DFT results

crystal & space group & system & method & r2SCAN+G0W0 band gap with SOC [eV] & CBM spin splitting (G0W0+SOC, r²SCAN starting point) [eV] & r2SCAN+G0W0+SOC separation between the conduction band edge and the lowest unoccupied d state [eV] \\
\hline
FePO4 & I-4 & start: r²SCAN & spin-polarised G₀W₀@r²SCAN (with PBEsol+U's spin-orbit coupling added) & 5.08 & 0.00 & 0.00 \\